Computed values

Task: estimate the PBEsol result for a neutral platinum-on-calcium antisite (Pt_{Ca}) in orthorhombic Ca2O4Pt (Pbam) (vs. pure elements, 28 atoms/cell).
Answer: E_f 6.51 eV

Q: What does HSE06 give for a neutral molybdenum-on-iridium antisite (Mo_{Ir}) (next to 12 Ir) in cubic Ir7Mo (Fm-3m) (Ir-rich environment, 32 atoms per supercell) (remark: doubtful: it includes the strain energy of another functional's geometry)?
A: The E_f is -0.01 eV.

Task: estimate the r2SCAN result for a neutral Se vacancy (site 6 of 8) in Ta2Sn3S2Se8 (P3m1) (45-atom cell, from the pure elements) (remark: doubtful: it includes the strain energy of another functional's geometry).
Answer: E_f 1.40 eV

Task: estimate the r2SCAN+SOC result for a neutral tungsten-on-aluminum antisite (W_{Al}) (next to 6 Al and 6 V) in trigonal Al2C2V3W (P3m1) (vs. pure elements, 32 atoms/cell) (remark: doubtful: it includes the strain energy of another functional's geometry).
Answer: E_f 1.53 eV

Task: estimate the PET-OMAD-S (machine-learned potential) result for a neutral N interstitial in Y2Pt8P (Cm) (33-atom cell, from the pure elements).
Answer: E_f 1.18 eV

Task: estimate the HSE06 result for a neutral Cd vacancy in CsCdBr3 (P63/mmc) (30-atom cell, from the pure elements) (remark: doubtful: it includes the strain energy of another functional's geometry).
Answer: E_f 5.49 eV

Q: What does HSE06 give for a neutral Ca-on-Ni antisite in CaNi2In2 (I4/mmm) (25-atom cell, from the pure elements) (remark: doubtful: it includes the strain energy of another functional's geometry)?
A: The E_f is 1.09 eV.

Q: What does PBEsol give for a neutral platinum-on-cobalt antisite (Pt_{Co}) in cubic Co4NbPt (F-43m) (vs. pure elements, 24 atoms/cell)?
A: The E_f is 0.14 eV.

Task: estimate the PET-OMat-S (machine-learned potential) result for a neutral zinc-site vacancy (V_{Zn}) in cubic AgLaZn2 (Fm-3m) (vs. pure elements, 32 atoms/cell).
Answer: E_f 0.50 eV

Q: What does PBEsol give for a neutral potassium-site vacancy (V_{K}) in monoclinic AuI4K (P21/c) (vs. pure elements, 24 atoms/cell)?
A: The E_f is 3.65 eV.

Q: What does r2SCAN+SOC give for a neutral niobium-site vacancy (V_{Nb}) in cubic Cl6NbRb2 (Fm-3m) (vs. pure elements, 36 atoms/cell) (remark: doubtful: it includes the strain energy of another functional's geometry)?
A: The E_f is 6.44 eV.

Q: What does PET-OMAD-S (machine-learned potential) give for a neutral tantalum-on-tungsten antisite (Ta_{W}) in trigonal CN2Ta2W (P3m1) (vs. pure elements, 24 atoms/cell)?
A: The E_f is -1.11 eV.

Task: estimate the r2SCAN result for a neutral oxygen-site vacancy (V_{O}) (site 2 of 4) in triclinic AgFNiO4S (P-1) (vs. pure elements, 32 atoms/cell).
Answer: E_f 2.75 eV

Q: What does HSE06 give for neutral oxygen at an interstitial site (O_{i}) in tetragonal Ag7Cu (I4/mmm) (Ag-rich environment, 32 atoms per supercell) (remark: doubtful: it includes the strain energy of another functional's geometry)?
A: The E_f is 0.69 eV.

Task: estimate the PET-OMAD-S (machine-learned potential) result for a neutral tin-on-zirconium antisite (Sn_{Zr}) (site 2 of 2) in monoclinic S2Se2SnZr (Cm) (vs. pure elements, 24 atoms/cell).
Answer: E_f 3.11 eV

Task: estimate the PBEsol result for a neutral copper-site vacancy (V_{Cu}) in hexagonal CuGeTi (P63mc) (vs. pure elements, 36 atoms/cell).
Answer: E_f 0.42 eV

Q: What does r2SCAN+D3(BJ) give for a neutral sulfur-on-carbon antisite (S_{C}) (2-fold site) in triclinic H8CdC4N6S4 (P-1) (vs. pure elements, 46 atoms/cell)?
A: The E_f is 1.07 eV.

Q: What does HSE06 give for a neutral sulfur-on-platinum antisite (S_{Pt}) in monoclinic PtSTe (P21/m) (vs. pure elements, 24 atoms/cell) (remark: doubtful: it includes the strain energy of another functional's geometry)?
A: The E_f is 2.62 eV.

Task: estimate the r2SCAN+SOC result for a neutral F interstitial in Sc2In2GaN5 (Immm) (30-atom cell, from the pure elements) (remark: doubtful: it includes the strain energy of another functional's geometry).
Answer: E_f -0.76 eV

Task: estimate the TM result for a neutral barium-site vacancy (V_{Ba}) (3-fold site) in monoclinic AsBa2SbZn (P21/m) (vs. pure elements, 30 atoms/cell) (remark: doubtful: it includes the strain energy of another functional's geometry).
Answer: E_f 4.76 eV

Q: What does r2SCAN+SOC give for a neutral molybdenum-site vacancy (V_{Mo}) (next to 7 Ge and 2 Si) in monoclinic Ge6Mo3Si2Ta (Pm) (vs. pure elements, 24 atoms/cell) (remark: doubtful: it includes the strain energy of another functional's geometry)?
A: The E_f is 3.08 eV.

Task: estimate the WC result for a neutral C interstitial in ZnAl (P4/nmm) (32-atom cell, Al-rich) (remark: doubtful: it includes the strain energy of another functional's geometry).
Answer: E_f 1.35 eV

Q: What does r2SCAN+SOC give for neutral lithium at an interstitial site (Li_{i}) in tetragonal Ag2CuInS4 (I-4) (vs. pure elements, 32 atoms/cell)?
A: The E_f is -2.18 eV.

Task: estimate the r2SCAN result for a neutral gallium interstitial (Ga_{i}) in triclinic AsGa2In4N5 (P1) (vs. pure elements, 24 atoms/cell) (remark: doubtful: a label or description may not fit the structure that was computed).
Answer: E_f 3.06 eV

Task: estimate the r2SCAN result for a neutral tin-on-germanium antisite (Sn_{Ge}) in cubic ordered Sn0.5Ge2Si0.5N4 (F-43m) (vs. pure elements, 28 atoms/cell).
Answer: E_f 1.03 eV

Task: estimate the PET-MAD-S 1.6 (machine-learned potential) result for a neutral aluminum interstitial (Al_{i}) in hexagonal AlAsC2Nb4 (P-6m2) (vs. pure elements, 32 atoms/cell).
Answer: E_f 0.44 eV

Task: estimate the PBEsol result for a neutral nickel-on-titanium antisite (Ni_{Ti}) in orthorhombic Co2NiSi2Ti (Pmn21) (vs. pure elements, 24 atoms/cell).
Answer: E_f 1.11 eV

Q: What does HSE06 give for a neutral Au vacancy in AuZn (P213) (32-atom cell, Zn-rich) (remark: doubtful: it includes the strain energy of another functional's geometry)?
A: The E_f is 0.49 eV.

Task: estimate the BEEF-vdW result for a neutral gallium interstitial (Ga_{i}) in tetragonal Al4Ba2Ga3Ge (P-4m2) (vs. pure elements, 40 atoms/cell) (remark: doubtful: it includes the strain energy of another functional's geometry).
Answer: E_f 2.44 eV

Task: estimate the PET-OMAD-S (machine-learned potential) result for a neutral aluminum-site vacancy (v_{Al}) (next to 8 Al, 2 Nb and 2 V) in tetragonal Al6NbV (P4/mmm) (vs. pure elements, 32 atoms/cell).
Answer: E_f 2.08 eV

Q: What does PBEsol give for a neutral iridium-on-calcium antisite (Ir_{Ca}) (15-fold site) in monoclinic Ca3Ir2Si4 (C2/m) (vs. pure elements, 27 atoms/cell)?
A: The E_f is 2.08 eV.

Task: estimate the r2SCAN result for a neutral Al vacancy in LaPt3Al2 (P6/mmm) (36-atom cell, from the pure elements).
Answer: E_f 1.96 eV